a free-standing (-111) film of 6 cation layers cut from monoclinic (P21/c) Hf0.5Zr0.5O2 (Hf and Zr in alternate planes, bare, doped with 1 Ti for Hf per 44 Å² cell, dopants in the second cation layer) was studied in LDA on r2SCAN+rVV10 geometries (remark: not checked against measurements), where its dopant formation energy with rutile TiO2 as source and monoclinic HfO2 as sink equals 0.373 eV per Ti and its doping-induced shift of the dopant-side vacuum level relative to the far-side vacuum level equals 0.06 eV. an unsupported 6-cation-layer ZrO2 (101) slab cleaved from the tetragonal P42/nmc phase (indexed on a 3.6 × 3.6 × 5.2 Å cell, bare, doped with 1 Ti for Zr per 45 Å² cell, dopants in the outermost cation layer) was studied in r2SCAN on r2SCAN+rVV10 geometries (remark: not checked against measurements), where its dopant formation energy with rutile TiO2 as source and monoclinic ZrO2 as sink equals 0.214 eV per Ti and its doping-induced shift of the dopant-side vacuum level relative to the far-side vacuum level equals -0.10 eV. an unsupported 6-cation-layer HfO2 (101) slab cleaved from the tetragonal P42/nmc phase (indexed on a 3.6 × 3.6 × 5.2 Å cell, bare, doped with 1 Ti for Hf per 45 Å² cell, dopants in the middle layers) was studied in PBEsol on r2SCAN+rVV10 geometries (remark: not checked against measurements), where its dopant formation energy with rutile TiO2 as source and monoclinic HfO2 as sink equals 0.163 eV per Ti and its absolute change on doping in the vacuum-level difference between the two faces equals 0.01 eV.